r²SCAN predicts that orthorhombic Cu2IrNi3 in Fddd has a formation energy of 0.05 eV per atom.

r2SCAN+rVV10 gives monoclinic U2LiRb3S6 in C2/m a formation energy of -1.70 eV per atom.

r²SCAN gives orthorhombic AuAg4F5 in Immm a formation energy of -0.99 eV per atom.

r²SCAN predicts that monoclinic VSnNaO5 in C2/c has a formation energy of -2.24 eV per atom.

r²SCAN gives orthorhombic AlCa4Ge3 in Pmm2 a formation energy of -0.67 eV per atom.

r²SCAN gives tetragonal CoMn3As2 in P-4m2 a formation energy of -0.35 eV per atom.

r²SCAN predicts that monoclinic Ti3CrLi4S8 in Cm has a formation energy of -1.53 eV per atom.

r²SCAN predicts that RaReO4 in I41/a has a formation energy of -2.30 eV per atom.

r²SCAN predicts that tetragonal Zn2Sc5Te in I4/mcm has a formation energy of -0.54 eV per atom.

r²SCAN predicts that Y2Pt3AgSn4 in P-4m2 has a formation energy of -0.73 eV per atom.

r2SCAN+rVV10 predicts that orthorhombic CdRa2As2 in Cmc21 has a formation energy of -1.03 eV per atom.

r2SCAN+U gives triclinic Ni2Mn3TiP6O24 in P1 a formation energy of -2.30 eV per atom.